Simulation summary

compound & system & theory & remark & result \\
\hline
H2O, assisted by NH$_{3}$, cleaving the Si-Si bond of Si(OH)F-Si in water on an edge of a ten-atom silicon cluster capped with H modelling a (100) surface & 3 further explicit waters, etchant at 1 mol/L, associative path & ωB97M-V/C-PCM//B3LYP-D4 & this method missed its lab check & Gibbs free energy of the reactant complex relative to the separated reactants at 25 °C 9.9 kJ mol⁻¹; activation free energy ΔG‡ from the isolated reactants to TS1 at 25 °C (H transfer with formation of the Si-O bond) 50.7 kJ mol⁻¹; ΔG(INT1, adduct) at 25 °C relative to separated reactants 8.2 kJ mol⁻¹; Gibbs free energy of TS2 (Si–Si bond cleavage) relative to the separated reactants at 25 °C 34.3 kJ mol⁻¹; Gibbs free energy of the second intermediate (bond cleaved, new group on the central atom) relative to the separated reactants at 25 °C 1.5 kJ mol⁻¹; relative Gibbs energy of the third transition state (hydrogen transfer, 25 °C, separated reactants = 0) 16.3 kJ mol⁻¹ \\
Ge-Ge bond cleavage in Ge(GeH$_{3}$)(OH)$_{2}$-GeH$_{3}$ (a cluster model of germanium) by OH⁻ in aqueous solution & 2 further explicit waters, etchant at 1 mol/L, associative path & PBE0-D3(BJ)/SMD//B3LYP-D4 & this method missed its lab check & Gibbs free energy of the reactant complex relative to the separated reactants at 25 °C -6.1 kJ mol⁻¹; Gibbs free energy of the first transition state (Ge-O bond formation) relative to the separated reactants at 25 °C 29.1 kJ mol⁻¹; ΔG(INT1, adduct) at 25 °C relative to separated reactants 23.5 kJ mol⁻¹; Gibbs free energy of TS2 (Ge–Ge bond cleavage) relative to the separated reactants at 25 °C 45.3 kJ mol⁻¹; Gibbs free energy of the second intermediate (bond cleaved, new group on the central atom) relative to the separated reactants at 25 °C 44.6 kJ mol⁻¹; relative Gibbs energy of the third transition state (hydrogen transfer, 25 °C, separated reactants = 0) 57.2 kJ mol⁻¹ \\
aqueous cleavage of the Si-H bond of SiH(CH3)2-H (a cluster model of hydrogen-rich SiC or SiCO) by F⁻ & 3 further explicit waters, etchant at 1 mol/L, associative path & r²SCAN-D4/SMD//B3LYP-D4 & this method missed its lab check & Gibbs free energy of the reactant complex relative to the separated reactants at 25 °C 30.7 kJ mol⁻¹; Gibbs free energy of the first transition state (Si-F bond formation) relative to the separated reactants at 25 °C 85.5 kJ mol⁻¹; Gibbs free energy of the second intermediate (bond cleaved, new group on the central atom) relative to the separated reactants at 25 °C 86.6 kJ mol⁻¹; relative Gibbs energy of the third transition state (hydrogen transfer, 25 °C, separated reactants = 0) 85.1 kJ mol⁻¹; ΔG$_{PC}$ relative to isolated reactants (T = 25 °C) -8.9 kJ mol⁻¹ \\
Si-H bond scission in SiH$_{2}$(NH$_{2}$)-H by OH⁻ in aqueous solution, as a model of hydrogen-rich nitride or polysilazane & 3 further explicit waters, etchant at 1 mol/L, associative path & LC-ωPBE-D3(BJ)/SMD//B3LYP-D4 & this method missed its lab check & Gibbs free energy of the reactant complex relative to the separated reactants at 25 °C 32.9 kJ mol⁻¹; Gibbs free energy of the first transition state (Si-O bond formation) relative to the separated reactants at 25 °C 49.2 kJ mol⁻¹; ΔG(INT1, adduct) at 25 °C relative to separated reactants 26.1 kJ mol⁻¹; TS2 free energy referenced to the free reactants (H-transfer step, T = 25 °C) 42.0 kJ mol⁻¹; free energy of intermediate 2 (an adduct) with respect to the isolated reactants at 25 °C 13.7 kJ mol⁻¹; ΔG(TS3, Si–O formation) vs. separated reactants at 25 °C 45.7 kJ mol⁻¹ \\
aqueous reaction Si(NH$_{2}$)$_{3}$-NH$_{2}$ + F⁻ (Si–N cleavage, SiN_x cluster model) & no further explicit waters, etchant at 1 mol/L, associative path & ωB97M-V/SMD//B3LYP-D4 & this method missed its lab check; with so few waters the separated reactants lie too high, so the etchant seems too reactive & Gibbs free energy of the reactant complex relative to the separated reactants at 25 °C 7.2 kJ mol⁻¹; Gibbs free energy of the first transition state (Si-F bond formation) relative to the separated reactants at 25 °C 30.5 kJ mol⁻¹; ΔG$_{IM}$ relative to the sum of the isolated reactants (adduct intermediate, T = 25 °C) 7.7 kJ mol⁻¹; Gibbs free energy of TS2 (Si–N bond cleavage) relative to the separated reactants at 25 °C 103.7 kJ mol⁻¹; ΔG$_{PC}$ relative to isolated reactants (T = 25 °C) 46.4 kJ mol⁻¹ \\
aqueous GeH$_{2}$(OH)-SeGeH$_{3}$ + H$_{3}$PO$_{4}$ reaction (Ge–Se cleavage, GeSe cluster model) & 3 further explicit waters, etchant at 1 mol/L, direct path with no adduct & LC-ωPBE-D3(BJ)/SMD//B3LYP-D4 & this method missed its lab check & Gibbs free energy of the reactant complex relative to the separated reactants at 25 °C 14.6 kJ mol⁻¹; ΔG$_{PC}$ relative to isolated reactants (T = 25 °C) 37.9 kJ mol⁻¹ \\
Si nitride Si-N bond cleavage by HF$_{2}$⁻ (Si(OH)$_{3}$-NH$_{2}$ cluster, aqueous phase) & 1 further explicit water, etchant at 1 mol/L, associative path & LC-ωPBE-D3(BJ)/SMD//B3LYP-D4 & this method missed its lab check; with so few waters the separated reactants lie too high, so the etchant seems too reactive & Gibbs free energy of the reactant complex relative to the separated reactants at 25 °C 13.9 kJ mol⁻¹; activation free energy ΔG‡ from the isolated reactants to TS1 at 25 °C (H transfer with formation of the Si-F bond) 56.6 kJ mol⁻¹; ΔG(INT1, adduct) at 25 °C relative to separated reactants 30.9 kJ mol⁻¹; ΔG‡ of TS2 (2 H transfers) measured from the separated reactants at 25 °C 45.5 kJ mol⁻¹; free energy of intermediate 2 (an adduct) with respect to the isolated reactants at 25 °C -13.6 kJ mol⁻¹; free energy at 25 °C of the third activated complex (cleavage of the Si-N bond) with the separated reactants taken as zero 3.3 kJ mol⁻¹ \\
aqueous GaCl$_{2}$(H$_{2}$O)-OGa(OH)$_{2}$(H$_{2}$O) + H$_{3}$PO$_{4}$ reaction (Ga–O cleavage, Ga$_{2}$O$_{3}$ cluster model) & 3 further explicit waters, etchant at 1 mol/L, a path on which the metal first binds the new group & ωB97M-V/C-PCM//B3LYP-D4 & this method missed its lab check; includes the metal's uptake of water; the metal may hold too few waters; forms with a further bridge, which can be much lower, were left out & Gibbs free energy of the reactant complex relative to the separated reactants at 25 °C -24.0 kJ mol⁻¹; Gibbs free energy of the first transition state (Ga-O bond formation) relative to the separated reactants at 25 °C -13.3 kJ mol⁻¹; Gibbs free energy of TS2 (Ga–O bond cleavage) relative to the separated reactants at 25 °C -6.0 kJ mol⁻¹; ΔG$_{PC}$ relative to isolated reactants (T = 25 °C) -26.2 kJ mol⁻¹ \\